DFT results

[PBE+D3(BJ)] Pt3Se4S2 (space group R3), -1% biaxial strain in the (0001) plane: atomic volume = 18.9 A^3/atom